K₃CeBi₂Te₆ (C2/m, no. 12) by r²SCAN+rVV10 -> electron density of states mass 6.4 m_e, effective density of conduction states at 300 K 4.1e+20 per cm³, distance to the next conduction band of its spin 0.00 eV, distance to the conduction bottom of the other spin 0.17 eV, hole density of states mass 19 m_e, effective density of valence states at 300 K 2.1e+21 per cm³